Computed values

a-InZnO (In:Zn = 2:1), O atom (bonded to 3 In and 1 Zn; 2.96 Å from the defect) at interstitial H (charge -1; as H on metal; nearest metals Zn at 1.8 Å, In at 1.9 Å, Zn at 2.3 Å, Zn at 2.9 Å and In at 3.5 Å)
functional: HSE06 on r2SCAN geometries
remark: such values missed their lab check; a learned potential made the glass; usually not the lowest form at this charge
¹⁷O NMR quadrupolar coupling parameter C_Q: 3.27 MHz

amorphous In-Zn oxide (In:Zn = 1:3), O atom (bonded to 4 Zn; 3.23 Å from the defect) at interstitial H (charge +1; as a hydroxyl; nearest metals Zn at 2.4 Å, Zn at 2.4 Å, Zn at 2.5 Å, Zn at 2.5 Å and In at 3.0 Å)
functional: r²SCAN
remark: such values missed their lab check; a learned potential made the glass; includes a lasting rearrangement of the glass
¹⁷O NMR quadrupolar coupling parameter C_Q: -1.31 MHz
quadrupolar asymmetry parameter ηQ: 0.39